{"formula": "KVSe2", "sg": "R3m", "xc": "GGA-PBE", "remark": "doubtful: it includes the strain energy of another functional's geometry", "ΔH_f [eV/atom]": -0.9}
{"formula": "rhombohedral ordered W0.5Mo0.5", "sg": "R-3m", "xc": "RPBE", "ΔH_f [eV/atom]": 0.4}